O dangling bond (backed by one Al) with added H near the interface of amorphous Al2O3 on monolayer MoS2, 0.3 Å from interface 2 on the amorphous Al2O3 side
functional: HISS
remark: one site in one model; includes a wider rearrangement of the stack; a lower structure may be missing; not checked against measurements
passivation reaction energy (exothermic negative), exchanging atoms with H2 gas molecules, Fermi level at mid-gap of monolayer MoS2: -1.92 eV

P on Si's site with added H near the interface of SiO2 on Si0.75Ge0.25(001) strained to Si, 3.5 angstroms inside the Si0.75Ge0.25 from interface 1
functional: HSE06
remark: one site in one model; the passivant doesn't stay bonded at the defect; not checked against measurements
ΔE_rxn for passivation at E_F = (E_C + E_V)/2 of Si0.75Ge0.25 (molecular H2 reservoir, negative = exothermic): 0.92 eV

V_O with added H near the a-ZrO2/a-Al2O3 interface, 5.2 Å from interface 1 on the amorphous Al2O3 side
functional: r²SCAN
remark: one site in one model; includes a wider rearrangement of the stack; not checked against measurements
passivation reaction energy at the midgap Fermi level of amorphous ZrO2, chemical potential set by H2 molecules (negative if exothermic): -1.69 eV

Ga vacancy decorated with H near the interface of an Al2SiO5 overlayer on GaN(0001), interface 1 (Al2SiO5 on Ga-polar GaN(0001)), 3.5 Å into the GaN
functional: r²SCAN
remark: one site in one model; the defect moves or rebonds away from this site; includes a wider rearrangement of the stack; not checked against measurements
ΔE_rxn for passivation at E_F = (E_C + E_V)/2 of GaN (molecular H2 reservoir, negative = exothermic): -2.13 eV

oxygen vacancy with 2 incorporated hydrogen atoms near the interface of amorphous SiO2 on amorphous InGaZnO4, 6.3 Å from interface 2 on the amorphous InGaZnO4 side
functional: HSE06
remark: one site in one model; an unsure charge correction; a lower structure may be missing; the passivant doesn't stay bonded at the defect; includes a wider rearrangement of the stack; its depth differs with its charge; not checked against measurements
passivation reaction energy at the midgap Fermi level of amorphous InGaZnO4, chemical potential set by H2 molecules (negative if exothermic): -3.65 eV